DFT results

Si-terminated IrSi(011) bearing a SiH adlayer (axes b < a < c), surface cell area 1.57 nm² by r2SCAN+rVV10//rev-vdW-DF2 (remark: not checked against measurements; at best metastable in rev-vdW-DF2) → average formation energy per adsorbate with respect to SiH$_4$ and H$_2$ gases, 5.1 adsorbates/nm² -1.26 eV, average formation energy per adsorbate with respect to SiH$_4$ and H$_2$ gases, 10.2 adsorbates/nm² -0.71 eV
adlayer of iPr-amd on Al/Ni-terminated NiAl(110), 1.64 nm² cell, iPr-amd: N,N'-diisopropylacetamidinate by r2SCAN+rVV10//rev-vdW-DF2 (remark: not checked against measurements; a forced packing, past saturation) → average formation energy per adsorbate at a coverage of 2.4 nm⁻², relative to gas-phase CH$_4$, NH$_3$ and H$_2$ 7.42 eV
OH adsorbed on Mo(321), surface cell area 1.11 nm² by r2SCAN+rVV10//rev-vdW-DF2 (remark: at best metastable in rev-vdW-DF2) → average formation energy per adsorbate with respect to H$_2$O and H$_2$ gases, 16.2 adsorbates/nm² -1.41 eV
overlayer of C atoms on C49-TiSi$_2$(021) (Si termination, a < c < b), surface cell area 1.36 nm² by RPBE//rev-vdW-DF2 (remark: not checked against measurements; lies above a mixture of thinner and denser layers in rev-vdW-DF2) → average formation energy per adsorbate with respect to CH$_4$ and H$_2$ gases, 4.4 adsorbates/nm² 1.88 eV
P adatom layer on the (111) face of platinum, surface cell area 1.29 nm² by rev-vdW-DF2 (remark: the surface itself rearranges; may be far too high, as forms that rebuild the surface were set aside) → average formation energy per adsorbate with respect to PH$_3$ and H$_2$ gases, 14.8 adsorbates/nm² -0.88 eV
atomic C adsorbed on Si-terminated PtSi(011) (axes b < a < c), surface cell area 1.58 nm² by rev-vdW-DF2 (remark: not checked against measurements; the surface itself rearranges; lies above a mixture of thinner and denser layers in rev-vdW-DF2) → average formation energy per adsorbate with respect to CH$_4$ and H$_2$ gases, 5.7 adsorbates/nm² 3.20 eV, average formation energy per adsorbate with respect to CH$_4$ and H$_2$ gases, 6.3 adsorbates/nm² 3.23 eV, average formation energy per adsorbate with respect to CH$_4$ and H$_2$ gases, 7.6 adsorbates/nm² 3.28 eV
CHC adsorbed on Co(0001), surface cell area 0.85 nm² by RPBE//rev-vdW-DF2 (remark: not checked against measurements) → average formation energy per adsorbate with respect to CH$_4$ and H$_2$ gases, 1.2 adsorbates/nm² 3.20 eV, average formation energy per adsorbate with respect to CH$_4$ and H$_2$ gases, 2.4 adsorbates/nm² 3.23 eV, average formation energy per adsorbate with respect to CH$_4$ and H$_2$ gases, 3.5 adsorbates/nm² 3.27 eV, average formation energy per adsorbate with respect to CH$_4$ and H$_2$ gases, 4.7 adsorbates/nm² 3.33 eV, average formation energy per adsorbate with respect to CH$_4$ and H$_2$ gases, 5.9 adsorbates/nm² 3.62 eV, average formation energy per adsorbate with respect to CH$_4$ and H$_2$ gases, 7.1 adsorbates/nm² 3.77 eV
Al/Co-terminated CoAl(110) bearing a Me-amd adlayer, 1.6 nm² cell, Me-amd: N,N'-dimethylacetamidinate by rev-vdW-DF2 (remark: not checked against measurements; at best metastable in rev-vdW-DF2; a forced packing, past saturation; the program warned about an electronic state) → average formation energy per adsorbate at a coverage of 5.0 nm⁻², relative to gas-phase CH$_4$, NH$_3$ and H$_2$ 4.69 eV
adlayer of acac on Ru/Si-terminated CsCl-type RuSi(110), 1.7 nm² cell, acac: acetylacetonate by rev-vdW-DF2 (remark: not checked against measurements) → average formation energy per adsorbate at a coverage of 4.1 nm⁻², relative to gas-phase CH$_4$, H$_2$O and H$_2$ 5.06 eV
H adlayer on the Si-terminated CoSi$_2$(111) surface, surface cell area 1.12 nm² by r2SCAN+rVV10//rev-vdW-DF2 (remark: not checked against measurements; lies above a mixture of thinner and denser layers in rev-vdW-DF2) → E$_f$ per adsorbate at 8.1 nm⁻² (average, referenced to H$_2$(g)) -0.44 eV
CH$_3$O adsorbed on Ru(0001), surface cell area 1.02 nm² by optB88-vdW//rev-vdW-DF2 → average formation energy per adsorbate at a coverage of 8.8 nm⁻², relative to gas-phase CH$_4$, H$_2$O and H$_2$ 0.61 eV, average formation energy per adsorbate at a coverage of 9.8 nm⁻², relative to gas-phase CH$_4$, H$_2$O and H$_2$ 0.75 eV, average formation energy per adsorbate at a coverage of 10.8 nm⁻², relative to gas-phase CH$_4$, H$_2$O and H$_2$ 0.93 eV, average formation energy per adsorbate at a coverage of 11.8 nm⁻², relative to gas-phase CH$_4$, H$_2$O and H$_2$ 1.09 eV
an adlayer of NH on Al-terminated θ-CuAl2(001), 1.46 nm² cell by RPBE//rev-vdW-DF2 (remark: not checked against measurements) → average formation energy per adsorbate with respect to NH$_3$ and H$_2$ gases, 0.7 adsorbates/nm² -0.96 eV, average formation energy per adsorbate with respect to NH$_3$ and H$_2$ gases, 2.7 adsorbates/nm² -1.07 eV, average formation energy per adsorbate with respect to NH$_3$ and H$_2$ gases, 5.5 adsorbates/nm² -1.09 eV
an adlayer of OH on Al-terminated Al3Ta(110), 1.4 nm² cell by r2SCAN+rVV10//rev-vdW-DF2 (remark: not checked against measurements; the surface itself rearranges; at best metastable in rev-vdW-DF2) → average formation energy per adsorbate with respect to H$_2$O and H$_2$ gases, 20.1 adsorbates/nm² -1.25 eV
an adlayer of Al(CH3) on Al/Rh-terminated RhAl(110), 1.01 nm² cell by RPBE//rev-vdW-DF2 (remark: not checked against measurements) → mean energy of formation per adsorbate from Al(s), CH$_4$(g) and H$_2$(g) at 8.9 per nm² 0.16 eV
Al adatom layer on the (111) face of iridium, surface cell area 1.03 nm² by optB88-vdW//rev-vdW-DF2 (remark: not checked against measurements) → mean formation energy per adsorbate under Al-rich conditions (μ_Al of the bulk solid) at 13.6 nm⁻² -1.12 eV, mean formation energy per adsorbate under Al-rich conditions (μ_Al of the bulk solid) at 15.5 nm⁻² -0.98 eV
Cl adatom layer on the (111) face of nickel, surface cell area 0.85 nm² by rev-vdW-DF2 (remark: not checked against measurements; lies above a mixture of thinner and denser layers in rev-vdW-DF2) → E$_f$ per adsorbate at 11.8 nm⁻² (average, referenced to Cl$_2$(g)) -1.30 eV
atomic Si adsorbed on Si-terminated NbSi$_2$(10-12), surface cell area 1.53 nm² by optB88-vdW//rev-vdW-DF2 (remark: not checked against measurements; the surface itself rearranges) → average formation energy per adsorbate with respect to SiH$_4$ and H$_2$ gases, 2.0 adsorbates/nm² -0.31 eV, average formation energy per adsorbate with respect to SiH$_4$ and H$_2$ gases, 3.9 adsorbates/nm² -0.27 eV, average formation energy per adsorbate with respect to SiH$_4$ and H$_2$ gases, 5.9 adsorbates/nm² -0.26 eV
NH$_2$ adsorbed on Rh(211), surface cell area 1.07 nm² by optB88-vdW//rev-vdW-DF2 (remark: the surface itself rearranges; lies above a mixture of thinner and denser layers in rev-vdW-DF2) → average formation energy per adsorbate with respect to NH$_3$ and H$_2$ gases, 13.1 adsorbates/nm² 0.01 eV
an adlayer of CN on Al-terminated Al3Ti(110), 1.4 nm² cell by r2SCAN+rVV10//rev-vdW-DF2 (remark: not checked against measurements; the surface itself rearranges; may be far too high, as forms that rebuild the surface were set aside) → average formation energy per adsorbate at a coverage of 7.1 nm⁻², relative to gas-phase CH$_4$, NH$_3$ and H$_2$ 2.32 eV, average formation energy per adsorbate at a coverage of 8.6 nm⁻², relative to gas-phase CH$_4$, NH$_3$ and H$_2$ 2.43 eV
atomic H overlayer on Si-terminated RhSi(011) in the MnP structure, with axes b < a < c, surface cell area 1.58 nm² by r2SCAN+rVV10//rev-vdW-DF2 (remark: not checked against measurements) → E$_f$ per adsorbate at 0.6 nm⁻² (average, referenced to H$_2$(g)) -0.37 eV, E$_f$ per adsorbate at 7.6 nm⁻² (average, referenced to H$_2$(g)) -0.40 eV, E$_f$ per adsorbate at 10.1 nm⁻² (average, referenced to H$_2$(g)) -0.41 eV, E$_f$ per adsorbate at 12.6 nm⁻² (average, referenced to H$_2$(g)) -0.31 eV, E$_f$ per adsorbate at 15.2 nm⁻² (average, referenced to H$_2$(g)) -0.24 eV, E$_f$ per adsorbate at 17.7 nm⁻² (average, referenced to H$_2$(g)) -0.21 eV
layer of NH adsorbed on the (001) face of beta-Mo$_2$N terminated by both molybdenum and nitrogen, surface cell area 1.08 nm² by r2SCAN+rVV10//rev-vdW-DF2 (remark: not checked against measurements; the surface itself rearranges; at best metastable in rev-vdW-DF2) → average formation energy per adsorbate with respect to NH$_3$ and H$_2$ gases, 13.0 adsorbates/nm² 0.26 eV
adlayer of atomic Mo on Mo/Si-terminated tetragonal MoSi2(110), surface cell area 1.25 nm² by rev-vdW-DF2 (remark: not checked against measurements; at best metastable in rev-vdW-DF2) → mean formation energy per adsorbate under Mo-rich conditions (μ_Mo of the bulk solid) at 17.6 nm⁻² 0.76 eV
SiH$_3$(ads) layer on TiSi(210) (Si-term., b < c < a), surface cell area 0.97 nm² by rev-vdW-DF2 (remark: not checked against measurements) → average formation energy per adsorbate with respect to SiH$_4$ and H$_2$ gases, 8.2 adsorbates/nm² -0.44 eV
adlayer of CoCp on Co/Si-terminated CoSi(100), surface cell area 1.56 nm² by rev-vdW-DF2 (remark: not checked against measurements) → mean energy of formation per adsorbate from Co(s), CH$_4$(g) and H$_2$(g) at 0.6 per nm² 4.27 eV, mean energy of formation per adsorbate from Co(s), CH$_4$(g) and H$_2$(g) at 1.9 per nm² 4.29 eV, mean energy of formation per adsorbate from Co(s), CH$_4$(g) and H$_2$(g) at 2.6 per nm² 4.30 eV, mean energy of formation per adsorbate from Co(s), CH$_4$(g) and H$_2$(g) at 3.2 per nm² 4.69 eV, mean energy of formation per adsorbate from Co(s), CH$_4$(g) and H$_2$(g) at 3.8 per nm² 4.95 eV